First-principles data

crystal; symmetry; theory; remark; calculated electronic band gap [eV]
NdCuSe2; P21/c; HSE06 hybrid DFT; 4f levels left out; 1.62